First-principles data

[HSE06] LaTa2Ge2 (space group I4/mmm): D(E) averaged from about 0.2 eV below to about 0.2 eV above EF = 0.225 states/eV per atom
[r2SCAN+D3(BJ)-ATM+SOC] Mo2W5 (space group R-3m): average volume per atom = 15.8 A^3/atom